Simulation summary

diamond cubic Si (Fd-3m), Ga on Si's site next to interstitial C, charge -1, Cs symmetry, local vibrational mode: the highest of 3 by PBEsol at r2SCAN's lattice -> harmonic wavenumber (64-site cell, one k-point) 1060 cm-1
Ru (P6₃/mmc), Bᵢ center, p(B₂H₆) = p(H₂) = 1 bar, assuming no compound formation by PBEsol on rescaled r2SCAN geometries (remark: the same calculation in r2SCAN missed its lab check on heats of solution) -> log10 of the solubility in B atoms per host atom (100 °C) -7.2
amorphous InGaZnO4 of low density (5.24 g/cm³), Zn atom (bonded to 4 O; to 5 O without the defect; 3.66 Å from the defect) at an O vacancy (charge 0; the missing O was bonded to 1 In, 1 Ga and 1 Zn; nearest metals Ga at 1.5 Å, In at 1.9 Å, Zn at 3.0 Å, Zn at 3.4 Å and Zn at 3.7 Å) by r2SCAN (remark: such values missed their lab check; a learned potential made the glass) -> quadrupole coupling C_Q of ⁶⁷Zn -20.6 MHz, field-gradient asymmetry η 0.70
ligand exchange [VO₂(H₂O)₄]⁺ + HF → [VOF(OH)(H₂O)₃]⁺ + H₂O in water by LC-ωPBE-D3(BJ)/SMD//B3LYP-D4 with no outer waters (remark: not checked against measurements, and ωB97M-V/SMD's mean absolute error on binding constants is 8.1 log units) -> log10 of the equilibrium constant at 25 °C 4.8
α′-Ag₃In by r2SCAN + spin-orbit coupling (remark: not checked against measurements) -> electron-phonon coupling constant λ 0.363, transport electron-phonon coupling constant λ_tr 0.368, logarithmic average phonon energy ω_log 8.46 meV
substrate-free Hf₀.₅Zr₀.₅O₂ film with a thickness of 6 cation layers, cut parallel to the (100) plane of the polar Pca21 crystal, clean 1×2 slab, polar axis along c, alternating Hf/Zr layers by r2SCAN+rVV10 (remark: not checked against measurements) -> mean bond length in cation layer 1 (counted from the polarization's positive face) 2.052 Å, mean bond length in cation layer 2 (counted from the polarization's positive face) 2.113 Å, mean bond length in cation layer 3 (counted from the polarization's positive face) 2.127 Å, mean bond length in cation layer 4 (counted from the polarization's positive face) 2.128 Å, mean bond length in cation layer 5 (counted from the polarization's positive face) 2.115 Å, mean bond length in cation layer 6 (counted from the polarization's positive face) 2.050 Å
non-crystalline Al₂O₃ with 7.2 surface OH groups per square nanometer, reaction C6H5O* + H* → phenol at a full inhibitor layer of phenol (bound by phenol + OH* → C6H5O* + H2O; 3.6 per nm²), 1.11 nm² periodic slab model by transition-state theory on r2SCAN+rVV10 (remark: this method missed its lab check on layers' densities and losses; one patch of a glass that a learned potential made; the loss may only thin the layer; the slab has a lower form) -> log10 of the net rate per site in s⁻¹, ignoring competing reactions (150 °C) 4.7, log10 of the net rate per site in s⁻¹, ignoring competing reactions (250 °C) 7.2, log10 of the net rate per site in s⁻¹, ignoring competing reactions (350 °C) 8.6, log10 of the net rate per site in s⁻¹, ignoring competing reactions (450 °C) 9.3
Ni-terminated δ-Ni2Si(100) with a flat, clean surface, cut with its top layer 0.63 Å above the next (Ni) layer, termination variant 1, primitive surface cell by r2SCAN (remark: not checked against measurements) -> fraction of electrons reflected into another band 0.32
polar orthorhombic (Pca21) ZrO2 with Ti on 12.5% of the cation sites, stress-free, one quasi-random Zr28Ti4O64 cell by r2SCAN (remark: not checked against measurements) -> lattice constant a 5.295 Å, lattice constant b 5.030 Å, lattice constant c 5.073 Å
single gas-phase pair of neutral Ge and I atoms, vs. Ecm, classical scattering on the repulsive part of V(r), lowest state found by scalar-relativistic CCSD(T) (remark: not checked against measurements) -> momentum-transfer cross section (at 100 eV) 4.87 Å², momentum-transfer cross section (at 300 eV) 3.04 Å²
the transition state in the aqueous cleavage of the Nb-O bond of NbO(OH)2-ONbO(OH)2 (a cluster model of Nb2O5) by OH⁻, 3 further explicit waters, etchant at 1 mol/L, hydrolysis; at this point: Nb-O breaks by B3LYP-D4/C-PCM -> Nb-O distance (bond to the leaving group) 3.083 Å, magnitude of the imaginary frequency 67 cm-1
methylated amorphous SiO₂ as a model for SiOCH, with 2.8 Si–CH₃ nm⁻² and 1.4 OH nm⁻², tricarbonyl(cycloheptatriene)molybdenum adsorbed, 1.45 nm² periodic slab model by optB88-vdW//r2SCAN+rVV10 (remark: not checked against measurements; one patch of a glass that a learned potential made; the slab may have a lower form) -> molecular adsorption energy (negative if bound) -1.00 eV
the reaction SiH4* → SiH3* + H* on Rh(111) precovered with 7.0 Cl per nm², 1.01 nm² cell by r2SCAN+rVV10//rev-vdW-DF2 (remark: the same calculation in rev-vdW-DF2 missed its lab check on clean surfaces' barriers; an adsorbed state may be short-lived; the slab's lower magnetic state isn't used) -> reverse activation barrier from the separately adsorbed products 0.25 eV
clean Si-Co-Si trilayer-terminated CoSi₂(111), C atom (in CH3; bonded to 3 H, and to Si of the surface) of reacted ZnMe2 (split into CH3Zn (on Co) and CH3 (on Si)), adsorbate coverage of 0.91 per nm² by PBEsol ΔSCF on r2SCAN+rVV10 geometries (remark: its lab check passed, but had no case like this; other products may be lower) -> core-level C 1s binding energy (from the Fermi level, calibrated to one measured line) 283.29 eV
clean GaN(000-1)-(2×2) with Ga adatoms, reaction GaCl3(g) → GaCl2* + Cl* (dissociative adsorption; GaCl2 goes to the N rest atom and Cl to the Ga adatom) at an adatom and the nearest rest atom (bare Ga and bare N), 1.05 nm² simulation cell by ωB97M-V//r2SCAN+rVV10 (remark: not checked against measurements) -> adsorption energy before reaction (negative if bound) -4.81 eV, reaction energy (from the separated reactants to the product) -5.05 eV
gaseous C12H27B (SMILES CC(C)(C)B(C(C)(C)C)C(C)(C)C), from the crystal with space group P63 by rev-vdW-DF2 -> dipole moment 0.12 D, lowest harmonic wavenumber 63 cm-1, mean B-C bond length 1.631 Å
Al (Fm-3m), freestanding 3.91 nm (111) film, 17-atomic-layer-thick film by RPBE on rescaled r2SCAN geometries (remark: not checked against measurements) -> excess energy over the bulk crystal (0 K) 0.039 eV/atom, excess energy per nominal surface area (0 K) 0.74 J/m²
reaction H2O* + O* → 2 OH* on Mo/N-terminated β-Mo2N(001) by r2SCAN+rVV10//rev-vdW-DF2 (remark: the same calculation in rev-vdW-DF2 missed its lab check; no saddle, as the path falls straight to the products; the top lies below the separated reactants or products) -> energy of the proposed path's top above the separately adsorbed reactants -0.39 eV
bare Mo(110), MoO2Br2 adsorbed, 1.12 nm² cell by rev-vdW-DF2//r2SCAN+rVV10 (remark: this method missed its lab check on desorption; the adsorbed molecule has a nearly broken bond) -> molecular adsorption energy (negative if bound) -5.09 eV
Si₀.₅Ge₀.₅(100)-(2×1) with its dimer atoms each bearing one Cl, etch step (*Si)SiCl3 + H(g) → *Si• + SiHCl3(g) (H• breaking the last Si-Si back bond; once the site has reacted with 2 Cl2), in-plane supercell area: 1.22 nm2 by RPBE//r2SCAN+rVV10 (remark: not checked against measurements; includes the strain of a crowded layer; one random arrangement of the alloy) -> adsorption energy before reaction (negative if bound) 0.07 eV
the aqueous conversion of [Mo(OH)4(H2O)2] (distorted octahedral, triplet) to [Mo(OH)4(H2O)] (trigonal bipyramidal, triplet), balanced by liquid water by PBE0-D3(BJ)/SMD//B3LYP-D4 with no outer waters (remark: not checked against measurements) -> standard Gibbs energy change at 25 °C -12.8 kJ/mol
bare W(110), reaction Ru(tmm)(CO)3 → Ru(tmm)(CO)3* (between the inhibitors; Ru(tmm)(CO)3 = tricarbonyl(trimethylenemethane)ruthenium) at a full inhibitor layer of ethanol (bound by EtOH → C2H5O* + ½ H2; 6.7 per nm²), less one molecule per cell,, 1.48 nm² cell, gas at 10 Pa by transition-state theory on rev-vdW-DF2//r2SCAN+rVV10 (remark: not checked against measurements; a structure isn't fully relaxed; from a constrained structure, not a true saddle; the inhibitors move aside, over an unknown barrier; the reference layer relaxed to a lower form; the top may be a constrained point on the way into the layer; with estimated vibrations) -> log10 of the net rate per site in s⁻¹, ignoring competing reactions (150 °C) -17.0, log10 of the net rate per site in s⁻¹, ignoring competing reactions (250 °C) -14.3, log10 of the net rate per site in s⁻¹, ignoring competing reactions (350 °C) -12.4
gas-phase dissociation ScCl3(OMe2)⁺ → ScCl2(OMe2) + Cl⁺ by ωB97M-V//ωB97X-D3(BJ) (remark: not checked against measurements) -> dissociation energy at 0 K 8.19 eV
non-crystalline HfO₂ with 6.7 surface OH groups per square nanometer, dimethylbis(methylcyclopentadienyl)hafnium adsorbed on a full inhibitor layer of acetic acid (bound by AcOH + OH* → C2H3O2* + H2O; 6.7 per nm²), less one molecule per cell,, surface cell area 1.19 nm², p = 10 Pa by transition-state theory on HSE06-D3(BJ)//r2SCAN+rVV10 (remark: not checked against measurements; one patch of a glass that a learned potential made; with estimated vibrations) -> log10 of the equilibrium fractional coverage by the intact molecule, ignoring reactions (250 °C) -7.4